Relaxed structures from a DFT study of Cl on O's site next to Sr on Zr's site in ZrO2 (P21/c)

They can include metastable forms and reference structures, such as a clean host or a free molecule. Learned potentials proposed many of the starting structures, and made any amorphous part.

A periodic cell (ClO95SrZr47, charge -1), relaxed in HSE06:
144
Lattice="-4.2653 -10.3944 -5.2491 4.2653 -10.3944 5.2491 -11.1837 5.1972 5.2491" pbc="T T T"
Zr -3.377 -10.197 -3.729
O -4.933 -9.054 -2.761
O -4.523 -6.57 -2.535
O -4.379 -11.655 -2.389
O -2.502 -14.665 -1.824
O -7.826 -9.494 -1.767
O -2.589 -9.493 -1.827
O -2.799 -4.52 -1.77
Zr -6.057 -10.597 -1.554
Zr -6.139 -5.503 -1.557
Zr -3.8 -13.218 -1.089
Zr -9.014 -8.018 -1.088
Zr -3.81 -8.028 -1.109
O -2.073 -17.325 -0.84
O -7.227 -12.122 -0.835
O -2.066 -12.107 -0.789
O -7.284 -6.953 -0.789
O -2.069 -6.969 -0.803
O -12.358 -6.938 -0.826
O -5.653 -4.016 -0.15
O -0.215 -19.425 -0.139
O -5.408 -14.331 -0.079
O -0.216 -14.322 -0.103
O -0.215 -9.165 -0.103
O -10.554 -9.134 -0.102
O -5.389 -9.132 -0.125
O -10.551 -3.936 -0.11
O -4.933 -6.493 0.099
O -10.073 -6.448 0.132
O -4.929 -11.667 0.152
O -3.367 -3.539 0.679
O -3.069 -13.881 0.804
O -8.239 -8.657 0.844
O -3.062 -8.696 0.803
O -13.345 -3.465 0.806
O -8.271 -3.442 0.843
Zr -1.348 -17.97 1.081
Zr -6.486 -12.766 1.095
Zr -1.348 -12.774 1.077
Zr -11.649 -7.577 1.106
Zr -6.506 -7.595 1.101
Zr -1.327 -7.613 1.114
Zr -11.623 -2.386 1.114
Zr -6.533 -2.384 1.119
Sr -1.371 -2.503 1.176
Zr -4.294 -15.368 1.521
Zr 0.9 -15.389 1.535
Zr -9.399 -10.178 1.536
Zr -4.258 -10.187 1.517
Zr 0.954 -10.192 1.505
Zr -9.409 -4.986 1.542
Zr -4.285 -5.036 1.53
Zr 0.935 -5.004 1.533
Zr -4.259 0.221 1.548
O -2.584 -16.489 1.796
O -7.677 -11.264 1.82
O -2.548 -11.284 1.817
O -12.814 -6.058 1.816
O -7.676 -6.052 1.806
O -2.514 -6.083 1.811
O -7.697 -0.871 1.82
O -2.565 -0.678 1.834
O -0.79 -14.319 2.482
O -5.86 -14.242 2.516
O -5.831 -9.075 2.501
O -0.641 -9.11 2.515
O -10.949 -9.045 2.515
O -10.968 -3.854 2.522
O -5.837 -3.873 2.513
O -5.866 1.346 2.515
O -5.375 -16.93 2.739
O -0.25 -11.792 2.725
O -10.479 -11.714 2.734
O -5.386 -6.567 2.734
O -0.193 -6.608 2.742
O -0.537 -4.034 2.676
O -5.377 -1.339 2.73
O -5.361 -11.732 2.758
O -10.506 -6.531 2.754
O -10.521 -1.332 2.76
O -8.658 -14.715 3.418
O -3.574 -14.747 3.427
O -3.505 -9.526 3.424
O -3.479 -4.316 3.401
O -8.645 0.894 3.423
O 1.687 -9.609 3.47
O -8.662 -9.55 3.467
O -8.67 -4.345 3.473
Zr -6.942 -15.807 3.726
Zr -12.054 -10.598 3.725
Zr -6.913 -10.594 3.725
Zr -1.79 -10.622 3.709
Zr -12.082 -5.412 3.724
Zr -6.941 -5.418 3.725
Zr -1.75 -5.429 3.721
Zr -12.109 -0.249 3.735
Zr -6.94 -0.2 3.711
Cl 2.407 -12.523 3.763
Zr 0.119 -13.388 4.133
Zr -4.691 -8.018 4.145
Zr 0.476 -8.05 4.15
Zr -4.679 -2.819 4.122
Zr -9.858 2.4 4.15
Zr -9.775 -13.152 4.162
Zr -4.714 -13.213 4.157
Zr -9.835 -8.013 4.16
Zr -9.855 -2.808 4.169
O -8.081 -12.114 4.447
O -2.989 -12.13 4.44
O -8.084 -6.984 4.391
O -2.978 -6.938 4.433
O -8.12 -1.72 4.426
O -6.266 -9.118 5.128
O -1.123 -9.148 5.121
O -6.258 -3.925 5.115
O -11.273 1.105 5.077
O -10.849 4.086 5.216
O -0.678 -11.703 5.339
O -5.772 -6.451 5.322
O -5.791 -1.249 5.348
O -10.934 -11.638 5.362
O -5.801 -11.644 5.38
O -10.918 -6.467 5.375
O -0.654 -6.468 5.35
O -10.955 -1.333 5.388
O -3.948 -8.673 6.049
O -3.939 -3.46 6.024
O -9.11 -8.625 6.114
O 1.173 -8.623 6.059
O -9.125 -3.387 6.095
O -9.105 1.763 6.069
Zr -2.223 -7.587 6.33
Zr -7.368 -7.546 6.338
Zr -7.359 -2.349 6.307
Zr -5.089 -4.986 6.719
Zr -5.151 -10.155 6.785
O -8.379 -5.825 6.825
O -8.551 -11.257 7.04
O -3.386 -6.053 7.034
O -8.512 -0.847 7.049
O -6.702 -9.045 7.733
O -6.636 -3.795 7.726
O -6.165 -6.503 7.908
Zr -7.601 -5.195 8.872

A periodic cell (ClO95SrZr47, charge -2, net moment 1 μB), relaxed in HSE06:
144
Lattice="-4.2653 -10.3944 -5.2491 4.2653 -10.3944 5.2491 -11.1837 5.1972 5.2491" pbc="T T T"
Zr -3.36 -10.17 -3.711
O -4.967 -9.057 -2.702
O -4.494 -11.717 -2.475
O -4.476 -6.532 -2.526
O -2.614 -14.681 -1.824
O -7.785 -9.521 -1.813
O -2.629 -9.515 -1.829
O -2.652 -4.374 -1.81
Zr -6.052 -10.612 -1.526
Zr -6.048 -5.421 -1.537
Zr -3.819 -13.198 -1.105
Zr -8.961 -8.01 -1.085
Zr -3.828 -8.022 -1.096
O -2.082 -17.287 -0.796
O -7.244 -12.122 -0.812
O -2.126 -12.098 -0.803
O -12.37 -6.934 -0.819
O -7.239 -6.932 -0.814
O -2.128 -6.902 -0.826
O -0.365 -9.069 -0.202
O -5.388 -14.311 -0.125
O -0.2 -14.288 -0.109
O -10.526 -9.136 -0.103
O -5.421 -9.137 -0.112
O -5.419 -3.951 -0.109
O -10.505 -3.949 -0.123
O -0.228 -3.938 -0.131
O -0.1 -19.356 0.05
O -4.931 -11.653 0.125
O -10.062 -6.462 0.123
O -4.926 -6.464 0.094
O -3.065 -13.873 0.806
O -8.228 -8.653 0.84
O -3.118 -8.667 0.797
O -13.247 -3.525 0.8
O -8.224 -3.447 0.845
O -3.113 -3.491 0.86
Zr -1.311 -17.959 1.101
Zr -6.495 -12.79 1.084
Zr -1.338 -12.763 1.088
Zr -11.64 -7.579 1.095
Zr -6.494 -7.583 1.097
Zr -1.355 -7.549 1.082
Zr -11.611 -2.397 1.102
Zr -6.47 -2.404 1.101
Zr -1.353 -2.389 1.072
Zr -4.252 -15.362 1.536
Zr 0.916 -15.344 1.529
Zr -4.258 -10.182 1.522
Zr 0.54 -9.936 1.536
Zr -9.389 -4.986 1.529
Zr -4.269 -4.995 1.525
Zr 0.901 -4.966 1.517
Zr -4.246 0.23 1.527
Zr -9.416 -10.184 1.55
O -2.548 -16.46 1.829
O -7.682 -11.272 1.805
O -2.547 -11.276 1.816
O -12.807 -6.086 1.828
O -7.636 -6.017 1.768
O -2.536 -6.043 1.828
O -7.63 -0.865 1.808
O -2.523 -0.858 1.797
O -5.825 -14.264 2.505
O -0.686 -14.261 2.494
O -5.844 -9.069 2.498
O -10.957 -9.017 2.523
O -10.944 -3.871 2.5
O -5.832 -3.876 2.514
O -0.678 -3.853 2.499
O -5.83 1.341 2.529
O -1.061 -8.987 2.585
O -5.373 -11.76 2.731
O -0.246 -11.724 2.733
O -5.337 -6.555 2.705
O -10.469 -6.526 2.741
O -0.193 -6.478 2.748
O -10.489 -1.352 2.733
O -5.344 -1.344 2.748
O -5.357 -16.937 2.757
O -10.509 -11.658 2.769
O 1.345 -9.411 3.316
O -8.658 -14.748 3.443
O -3.511 -14.723 3.448
O -8.638 0.864 3.436
O -8.689 -9.603 3.477
O -3.588 -9.607 3.473
O -8.664 -4.377 3.482
O -3.524 -4.341 3.455
Zr -6.935 -15.809 3.721
Zr -12.073 -10.579 3.739
Zr -6.925 -10.64 3.691
Zr -1.793 -10.614 3.742
Zr -12.081 -5.424 3.707
Zr -6.929 -5.449 3.722
Zr -1.791 -5.399 3.714
Zr -12.091 -0.23 3.719
Zr -6.905 -0.208 3.731
Zr -9.801 -7.987 4.139
Zr -4.652 -8.014 4.11
Zr -9.857 2.401 4.145
Zr -9.811 -13.185 4.159
Zr -4.69 -13.213 4.159
Zr 0.444 -13.216 4.166
Zr 0.4 -7.951 4.176
O -7.943 -7.169 4.208
Zr -9.829 -2.803 4.153
Zr -4.702 -2.832 4.158
O -8.074 -12.145 4.428
O -2.941 -6.959 4.418
O -8.083 -1.737 4.382
O 2.141 -12.313 4.458
O -2.976 -12.144 4.457
O -6.208 -9.195 5.118
O -6.249 -3.946 5.11
O -1.129 -9.128 5.19
O -5.73 -6.487 5.292
O -11.01 -6.414 5.334
O -10.966 -1.223 5.334
O -5.773 -11.674 5.361
O -0.654 -11.656 5.377
O -10.931 -11.589 5.369
O -0.688 -6.423 5.394
O -5.8 -1.257 5.377
O -10.858 3.862 5.48
O 1.229 -8.677 6.043
O -9.067 1.706 6.042
O -3.962 -8.656 6.071
O -9.06 -8.583 6.103
O -3.933 -3.487 6.052
O -9.228 -3.236 6.072
Zr -7.173 -7.785 6.259
Zr -7.404 -2.349 6.343
Zr -2.239 -7.577 6.366
Cl -8.368 -5.656 6.379
Zr -5.074 -10.233 6.792
Zr -5.156 -4.99 6.775
O -8.546 -11.262 7.037
O -3.39 -6.047 7.049
O -8.527 -0.803 7.064
O -6.693 -9.151 7.743
O -6.566 -3.701 7.702
O -6.15 -6.673 7.845
Sr -7.861 -5.289 9.042

A periodic cell (ClO95SrZr47, charge -1), relaxed in DD-r2SCAN (20.6% exact exchange):
144
Lattice="-4.2734 -10.3983 -5.2344 4.2734 -10.3983 5.2344 -11.1317 5.1992 5.2344" pbc="T T T"
Zr -3.377 -10.205 -3.714
O -4.928 -9.05 -2.741
O -4.507 -6.57 -2.532
O -4.363 -11.659 -2.389
O -2.514 -14.699 -1.793
O -2.598 -9.519 -1.796
O -7.827 -9.533 -1.734
O -2.805 -4.535 -1.743
Zr -6.121 -5.499 -1.55
Zr -6.04 -10.594 -1.548
Zr -3.79 -13.218 -1.085
Zr -8.987 -8.017 -1.085
Zr -3.798 -8.022 -1.103
O -2.044 -17.358 -0.859
O -7.183 -12.155 -0.86
O -2.04 -12.137 -0.808
O -12.305 -6.963 -0.841
O -7.24 -6.985 -0.81
O -2.042 -6.993 -0.821
O -0.214 -19.437 -0.128
O -5.394 -14.339 -0.072
O -0.215 -14.33 -0.094
O -0.215 -9.169 -0.093
O -10.525 -9.14 -0.095
O -5.375 -9.137 -0.116
O -5.636 -4.02 -0.141
O -10.522 -3.94 -0.101
O -4.903 -11.668 0.146
O -4.908 -6.492 0.094
O -10.031 -6.449 0.125
O -3.375 -3.503 0.705
O -3.071 -13.859 0.826
O -3.063 -8.668 0.827
O -13.313 -3.442 0.827
O -8.226 -8.632 0.866
O -8.255 -3.419 0.864
Zr -1.334 -17.981 1.081
Zr -6.456 -12.775 1.093
Zr -1.334 -12.782 1.075
Zr -11.605 -7.583 1.106
Zr -6.478 -7.602 1.101
Zr -1.312 -7.618 1.113
Zr -11.579 -2.391 1.114
Zr -6.504 -2.391 1.121
Sr -1.361 -2.503 1.178
Zr -4.271 -15.378 1.518
Zr 0.907 -15.399 1.534
Zr -9.361 -10.186 1.53
Zr -4.236 -10.195 1.514
Zr 0.961 -10.202 1.504
Zr -9.372 -4.993 1.538
Zr -4.262 -5.04 1.526
Zr 0.941 -5.01 1.53
Zr -4.236 0.215 1.542
O -2.545 -16.467 1.771
O -2.51 -11.26 1.791
O -7.623 -11.24 1.792
O -2.475 -6.053 1.781
O -12.746 -6.033 1.792
O -7.625 -6.03 1.782
O -7.643 -0.846 1.795
O -2.519 -0.642 1.802
O -0.778 -14.318 2.484
O -5.835 -14.244 2.517
O -5.806 -9.074 2.502
O -0.629 -9.108 2.516
O -10.909 -9.047 2.516
O -10.927 -3.853 2.523
O -5.815 -3.873 2.515
O -5.838 1.349 2.514
O -5.337 -16.939 2.726
O -0.226 -11.794 2.713
O -10.425 -11.722 2.722
O -5.323 -11.737 2.745
O -5.349 -6.569 2.723
O -0.168 -6.608 2.729
O -10.453 -6.536 2.741
O -0.525 -4.03 2.673
O -10.467 -1.334 2.748
O -5.338 -1.342 2.718
O -3.564 -14.778 3.441
O -8.631 -14.745 3.43
O -3.497 -9.557 3.44
O -3.472 -4.345 3.416
O -8.616 0.87 3.437
O -8.636 -9.578 3.478
O 1.688 -9.635 3.482
O -8.644 -4.372 3.486
Zr -6.901 -15.808 3.717
Cl 2.431 -12.54 3.74
Zr -11.996 -10.598 3.716
Zr -6.874 -10.593 3.717
Zr -1.765 -10.618 3.701
Zr -12.025 -5.408 3.716
Zr -6.902 -5.415 3.72
Zr -1.727 -5.425 3.713
Zr -12.052 -0.243 3.727
Zr -6.898 -0.196 3.704
Zr 0.139 -13.383 4.127
Zr -4.68 -13.213 4.146
Zr -9.785 -8.012 4.148
Zr -4.658 -8.015 4.135
Zr 0.496 -8.044 4.139
Zr -4.646 -2.814 4.113
Zr -9.809 2.405 4.142
Zr -9.727 -13.154 4.152
Zr -9.806 -2.805 4.159
O -2.939 -12.163 4.406
O -8.014 -12.146 4.413
O -8.022 -7.009 4.363
O -2.927 -6.968 4.397
O -8.055 -1.749 4.393
O -1.101 -9.151 5.113
O -6.23 -9.123 5.122
O -6.221 -3.929 5.11
O -11.221 1.105 5.071
O -10.79 4.086 5.203
O -0.648 -11.698 5.321
O -10.869 -11.64 5.343
O -5.724 -6.452 5.306
O -0.619 -6.467 5.33
O -5.742 -1.248 5.328
O -5.75 -11.645 5.36
O -10.855 -6.466 5.355
O -10.891 -1.33 5.368
O -3.918 -3.433 6.032
O -9.069 -8.61 6.113
O -3.925 -8.649 6.056
O 1.177 -8.596 6.066
O -9.085 -3.369 6.102
O -9.069 1.79 6.077
Zr -7.318 -7.555 6.325
Zr -2.185 -7.595 6.314
Zr -7.308 -2.356 6.294
Zr -5.044 -4.991 6.702
Zr -5.104 -10.164 6.767
O -8.312 -5.813 6.791
O -8.478 -11.236 7.003
O -3.325 -6.029 6.993
O -8.435 -0.821 7.007
O -6.65 -9.05 7.719
O -6.588 -3.793 7.714
O -6.108 -6.508 7.886
Zr -7.544 -5.195 8.856

A periodic cell (ClO95SrZr47, charge -2, net moment 1 μB), relaxed in DD-r2SCAN (20.6% exact exchange):
144
Lattice="-4.2734 -10.3983 -5.2344 4.2734 -10.3983 5.2344 -11.1317 5.1992 5.2344" pbc="T T T"
Zr -3.364 -10.177 -3.703
O -4.968 -9.055 -2.689
O -4.482 -11.723 -2.476
O -4.463 -6.535 -2.525
O -2.628 -14.713 -1.796
O -7.785 -9.548 -1.786
O -2.645 -9.542 -1.802
O -2.669 -4.401 -1.784
Zr -6.036 -10.608 -1.522
Zr -6.032 -5.415 -1.532
Zr -3.812 -13.197 -1.102
Zr -8.938 -8.005 -1.082
Zr -3.82 -8.017 -1.093
O -2.06 -17.32 -0.818
O -7.204 -12.149 -0.832
O -2.102 -12.127 -0.823
O -12.316 -6.961 -0.838
O -7.201 -6.957 -0.832
O -2.104 -6.928 -0.844
O -0.367 -9.075 -0.199
O -5.377 -14.318 -0.118
O -0.203 -14.296 -0.102
O -10.499 -9.14 -0.095
O -5.409 -9.141 -0.105
O -5.405 -3.952 -0.104
O -10.48 -3.949 -0.117
O -0.23 -3.944 -0.121
O -0.103 -19.366 0.052
O -4.905 -11.652 0.117
O -10.023 -6.459 0.115
O -4.903 -6.461 0.089
O -3.069 -13.849 0.826
O -3.121 -8.64 0.817
O -13.221 -3.495 0.822
O -8.215 -8.628 0.859
O -3.119 -3.456 0.884
O -8.212 -3.42 0.863
Zr -1.303 -17.969 1.099
Zr -6.469 -12.795 1.083
Zr -1.327 -12.771 1.086
Zr -11.597 -7.585 1.092
Zr -6.468 -7.588 1.098
Zr -1.342 -7.555 1.08
Zr -11.568 -2.399 1.098
Zr -6.445 -2.408 1.1
Zr -1.342 -2.394 1.069
Zr -4.234 -15.37 1.531
Zr 0.922 -15.355 1.524
Zr -9.381 -10.188 1.546
Zr -4.238 -10.188 1.518
Zr 0.546 -9.945 1.534
Zr -9.353 -4.989 1.523
Zr -4.249 -4.998 1.52
Zr 0.908 -4.973 1.512
Zr -4.228 0.226 1.523
O -7.588 -5.994 1.745
O -2.513 -16.438 1.801
O -7.632 -11.245 1.778
O -2.512 -11.249 1.788
O -12.744 -6.06 1.799
O -2.5 -6.017 1.799
O -7.577 -0.834 1.778
O -2.487 -0.829 1.765
O -5.803 -14.263 2.504
O -0.678 -14.263 2.493
O -5.819 -9.066 2.497
O -10.92 -9.016 2.524
O -10.906 -3.868 2.497
O -5.809 -3.873 2.512
O -0.67 -3.851 2.499
O -5.807 1.348 2.529
O -1.055 -8.98 2.589
O -5.322 -16.941 2.742
O -5.338 -11.762 2.717
O -0.234 -11.733 2.723
O -5.302 -6.555 2.693
O -10.42 -6.528 2.724
O -0.174 -6.484 2.733
O -10.439 -1.351 2.72
O -5.309 -1.344 2.734
O -10.459 -11.662 2.755
O 1.333 -9.444 3.331
O -8.613 0.843 3.446
O -8.637 -14.777 3.457
O -3.503 -14.753 3.461
O -8.663 -9.624 3.489
O -3.579 -9.633 3.487
O -8.637 -4.394 3.484
O -3.515 -4.368 3.466
Zr -6.899 -15.808 3.712
Zr -12.019 -10.578 3.728
Zr -6.889 -10.635 3.683
Zr -1.773 -10.61 3.736
Zr -12.03 -5.42 3.695
Zr -6.892 -5.443 3.713
Zr -1.768 -5.393 3.705
Zr -12.039 -0.223 3.71
Zr -6.868 -0.2 3.722
Zr -9.768 -13.183 4.146
Zr -4.659 -13.21 4.145
Zr -9.756 -7.981 4.129
Zr -4.621 -8.01 4.098
Zr -9.782 -2.798 4.14
Zr -4.669 -2.825 4.145
Zr -9.811 2.41 4.135
Zr 0.46 -13.213 4.151
Zr 0.416 -7.949 4.164
O -7.891 -7.184 4.179
O -8.022 -1.76 4.347
O 2.179 -12.349 4.42
O -8.012 -12.173 4.392
O -2.93 -12.174 4.422
O -2.896 -6.982 4.386
O -6.174 -9.198 5.111
O -6.211 -3.943 5.1
O -1.112 -9.132 5.184
O -5.726 -11.672 5.34
O -10.87 -11.593 5.347
O -5.688 -6.485 5.275
O -10.949 -6.417 5.31
O -10.905 -1.223 5.314
O -0.623 -11.656 5.356
O -0.658 -6.421 5.372
O -5.752 -1.253 5.356
O -10.797 3.866 5.456
O 1.23 -8.651 6.049
O -9.03 1.732 6.048
O -9.022 -8.561 6.105
O -3.943 -8.631 6.074
O -3.911 -3.461 6.056
O -9.182 -3.221 6.067
Zr -7.13 -7.786 6.248
Zr -2.206 -7.581 6.35
Cl -8.305 -5.643 6.345
Zr -7.352 -2.353 6.324
Zr -5.032 -10.238 6.771
Zr -5.113 -4.993 6.757
O -8.473 -11.238 6.996
O -3.335 -6.022 7.01
O -8.455 -0.779 7.022
O -6.647 -9.147 7.731
O -6.521 -3.698 7.686
O -6.097 -6.672 7.823
Sr -7.805 -5.289 9.019

A periodic cell (ClO95SrZr47, charge -1), relaxed in r2SCAN:
144
Lattice="-4.2817 -10.4501 -5.2588 4.2817 -10.4501 5.2588 -11.1779 5.2251 5.2588" pbc="T T T"
Zr -3.385 -10.251 -3.733
O -4.946 -9.095 -2.754
O -4.516 -6.604 -2.542
O -4.371 -11.719 -2.4
O -2.522 -14.775 -1.796
O -2.605 -9.57 -1.799
O -7.852 -9.583 -1.738
O -2.811 -4.557 -1.749
Zr -6.058 -10.652 -1.552
Zr -6.139 -5.531 -1.556
Zr -3.804 -13.287 -1.092
Zr -9.02 -8.061 -1.092
Zr -3.813 -8.067 -1.11
O -2.051 -17.446 -0.865
O -7.208 -12.219 -0.867
O -2.046 -12.2 -0.816
O -12.348 -7 -0.85
O -7.266 -7.022 -0.818
O -2.05 -7.03 -0.828
O -0.218 -19.534 -0.127
O -5.418 -14.41 -0.074
O -0.22 -14.402 -0.095
O -10.566 -9.186 -0.096
O -5.398 -9.183 -0.117
O -0.219 -9.215 -0.094
O -10.562 -3.96 -0.102
O -5.658 -4.043 -0.14
O -4.918 -11.725 0.146
O -10.064 -6.48 0.126
O -4.922 -6.524 0.096
O -3.384 -3.52 0.71
O -3.083 -13.925 0.833
O -3.075 -8.71 0.835
O -13.361 -3.456 0.836
O -8.257 -8.673 0.873
O -8.284 -3.434 0.871
Zr -1.338 -18.067 1.088
Zr -6.479 -12.835 1.101
Zr -1.339 -12.842 1.082
Zr -1.318 -7.652 1.121
Zr -11.646 -7.617 1.113
Zr -6.501 -7.636 1.108
Zr -11.619 -2.399 1.121
Zr -6.527 -2.398 1.128
Sr -1.363 -2.511 1.18
Zr -4.29 -15.451 1.523
Zr 0.907 -15.47 1.539
Zr -9.398 -10.233 1.535
Zr -4.255 -10.241 1.519
Zr 0.962 -10.249 1.508
Zr -4.282 -5.061 1.53
Zr -9.409 -5.013 1.543
Zr 0.941 -5.032 1.536
Zr -4.254 0.219 1.547
O -2.556 -16.546 1.776
O -7.653 -11.294 1.796
O -2.521 -11.313 1.794
O -12.794 -6.061 1.797
O -7.655 -6.058 1.786
O -2.487 -6.082 1.787
O -7.673 -0.849 1.8
O -2.53 -0.645 1.809
O -0.788 -14.39 2.494
O -5.862 -14.315 2.527
O -0.638 -9.152 2.527
O -10.955 -9.091 2.527
O -5.833 -9.119 2.513
O -10.973 -3.871 2.534
O -5.842 -3.891 2.526
O -5.865 1.356 2.525
O -5.356 -17.024 2.739
O -0.228 -11.853 2.726
O -10.462 -11.781 2.736
O -5.369 -6.603 2.737
O -0.169 -6.641 2.743
O -0.535 -4.049 2.683
O -5.356 -1.349 2.731
O -5.342 -11.797 2.759
O -10.49 -6.569 2.754
O -10.504 -1.341 2.762
O -3.49 -4.37 3.436
O -3.58 -14.853 3.46
O -8.666 -14.821 3.451
O 1.691 -9.683 3.5
O -8.67 -9.628 3.497
O -3.515 -9.608 3.46
O -8.679 -4.395 3.505
O -8.65 0.873 3.457
Zr -6.928 -15.891 3.736
Zr -12.042 -10.655 3.737
Zr -1.774 -10.675 3.719
Zr -6.9 -10.649 3.737
Zr -1.736 -5.456 3.732
Zr -12.071 -5.439 3.736
Zr -6.93 -5.446 3.739
Zr -12.099 -0.249 3.746
Zr -6.925 -0.201 3.723
Cl 2.43 -12.597 3.757
Zr 0.132 -13.452 4.145
Zr -4.67 -2.834 4.13
Zr -4.703 -13.283 4.163
Zr -9.768 -13.223 4.17
Zr -9.827 -8.056 4.165
Zr -4.681 -8.059 4.151
Zr 0.492 -8.089 4.157
Zr -9.848 -2.823 4.176
Zr -9.85 2.414 4.157
O -8.048 -12.209 4.429
O -2.954 -12.226 4.422
O -8.057 -7.046 4.38
O -2.943 -7.006 4.413
O -8.09 -1.759 4.41
O -6.262 -9.169 5.145
O -1.114 -9.198 5.136
O -6.253 -3.95 5.133
O -11.271 1.111 5.093
O -10.831 4.107 5.229
O -0.652 -11.757 5.346
O -5.747 -6.484 5.331
O -10.911 -11.698 5.37
O -5.774 -11.702 5.386
O -10.897 -6.498 5.38
O -0.624 -6.498 5.355
O -10.934 -1.335 5.394
O -5.766 -1.254 5.353
O -9.108 -8.652 6.144
O -3.946 -8.69 6.088
O 1.174 -8.637 6.098
O -9.125 -3.383 6.133
O -3.94 -3.448 6.064
O -9.111 1.802 6.11
Zr -2.198 -7.63 6.345
Zr -7.341 -2.363 6.325
Zr -7.351 -7.588 6.356
Zr -5.072 -5.013 6.732
Zr -5.133 -10.21 6.796
O -8.352 -5.841 6.817
O -8.517 -11.29 7.032
O -3.346 -6.058 7.021
O -8.474 -0.822 7.036
O -6.624 -3.812 7.749
O -6.686 -9.094 7.754
O -6.137 -6.541 7.924
Zr -7.579 -5.223 8.9

A periodic cell (ClO95SrZr47, charge -2, net moment 1 μB), relaxed in r2SCAN:
144
Lattice="-4.2817 -10.4501 -5.2588 4.2817 -10.4501 5.2588 -11.1779 5.2251 5.2588" pbc="T T T"
Zr -3.372 -10.224 -3.721
O -4.986 -9.1 -2.704
O -4.492 -11.781 -2.487
O -4.473 -6.569 -2.537
O -2.637 -14.79 -1.799
O -7.81 -9.597 -1.793
O -2.652 -9.592 -1.805
O -2.676 -4.425 -1.789
Zr -6.055 -10.666 -1.526
Zr -6.05 -5.446 -1.538
Zr -3.826 -13.265 -1.109
Zr -8.97 -8.05 -1.09
Zr -3.837 -8.062 -1.102
O -2.112 -6.965 -0.855
O -2.066 -17.412 -0.828
O -7.23 -12.211 -0.838
O -2.107 -12.193 -0.832
O -12.359 -6.997 -0.844
O -7.226 -6.994 -0.84
O -0.373 -9.12 -0.185
O -5.4 -14.389 -0.119
O -0.207 -14.367 -0.103
O -10.539 -9.186 -0.097
O -5.433 -9.187 -0.107
O -10.521 -3.969 -0.116
O -5.429 -3.972 -0.106
O -0.233 -3.963 -0.123
O -0.107 -19.463 0.05
O -4.919 -11.709 0.119
O -10.055 -6.49 0.117
O -4.916 -6.492 0.09
O -3.084 -13.913 0.836
O -3.132 -8.681 0.821
O -13.269 -3.51 0.832
O -8.245 -8.671 0.866
O -3.131 -3.471 0.891
O -8.24 -3.435 0.869
Zr -1.307 -18.056 1.105
Zr -6.491 -12.855 1.09
Zr -1.331 -12.835 1.091
Zr -11.637 -7.617 1.101
Zr -6.491 -7.621 1.104
Zr -1.359 -7.576 1.084
Zr -11.609 -2.406 1.108
Zr -6.467 -2.414 1.105
Zr -1.346 -2.401 1.077
Zr -4.254 -15.443 1.537
Zr 0.922 -15.427 1.529
Zr -4.257 -10.232 1.523
Zr 0.546 -10.007 1.538
Zr -9.39 -5.009 1.529
Zr -4.273 -5.016 1.524
Zr 0.906 -4.992 1.518
Zr -4.247 0.232 1.526
Zr -9.418 -10.236 1.551
O -7.619 -6.022 1.749
O -2.525 -16.517 1.804
O -7.662 -11.3 1.784
O -2.516 -11.299 1.789
O -12.79 -6.086 1.806
O -2.516 -6.039 1.803
O -7.609 -0.839 1.788
O -2.499 -0.831 1.77
O -5.831 -14.334 2.516
O -0.688 -14.334 2.503
O -10.965 -9.062 2.534
O -5.847 -9.111 2.509
O -10.952 -3.886 2.513
O -5.838 -3.89 2.523
O -0.679 -3.868 2.51
O -5.835 1.354 2.538
O -1.048 -9.017 2.587
O -5.355 -11.821 2.731
O -0.219 -11.792 2.726
O -10.456 -6.56 2.739
O -5.322 -6.587 2.707
O -0.178 -6.513 2.746
O -10.475 -1.359 2.735
O -5.327 -1.351 2.747
O -5.341 -17.027 2.755
O -10.499 -11.723 2.768
O 1.332 -9.504 3.346
O -8.673 -14.855 3.478
O -3.52 -14.829 3.48
O -8.698 -9.675 3.507
O -3.589 -9.676 3.5
O -8.672 -4.416 3.506
O -3.533 -4.389 3.486
O -8.647 0.845 3.468
Zr -6.926 -15.891 3.732
Zr -6.916 -10.693 3.702
Zr -1.776 -10.667 3.748
Zr -12.067 -10.635 3.748
Zr -6.921 -5.473 3.733
Zr -12.075 -5.449 3.716
Zr -1.778 -5.422 3.726
Zr -12.084 -0.227 3.728
Zr -6.895 -0.208 3.742
Zr -4.644 -8.054 4.115
Zr -9.796 -8.026 4.144
Zr -9.809 -13.252 4.164
Zr -4.681 -13.28 4.163
Zr 0.456 -13.283 4.169
Zr 0.409 -7.994 4.176
O -7.927 -7.219 4.194
Zr -9.827 -2.817 4.162
Zr -4.694 -2.842 4.163
Zr -9.852 2.417 4.153
O 2.182 -12.411 4.438
O -8.046 -12.237 4.41
O -2.947 -12.231 4.438
O -2.914 -7.016 4.403
O -8.062 -1.772 4.372
O -6.205 -9.245 5.133
O -6.243 -3.964 5.124
O -1.126 -9.176 5.201
O -5.712 -6.516 5.301
O -10.988 -6.447 5.34
O -10.951 -1.227 5.34
O -5.75 -11.73 5.366
O -0.627 -11.712 5.379
O -10.912 -11.65 5.373
O -0.663 -6.453 5.397
O -5.777 -1.26 5.382
O -10.838 3.888 5.483
O -3.963 -8.674 6.105
O 1.227 -8.693 6.077
O -9.061 -8.603 6.135
O -3.933 -3.476 6.09
O -9.236 -3.242 6.11
O -9.07 1.745 6.083
Zr -7.16 -7.825 6.279
Zr -2.219 -7.615 6.38
Cl -8.344 -5.676 6.377
Zr -7.389 -2.361 6.357
Zr -5.059 -10.286 6.802
Zr -5.14 -5.015 6.785
O -8.512 -11.291 7.024
O -3.357 -6.051 7.04
O -8.498 -0.782 7.053
O -6.558 -3.719 7.722
O -6.683 -9.193 7.767
O -6.125 -6.707 7.862
Sr -7.839 -5.32 9.06
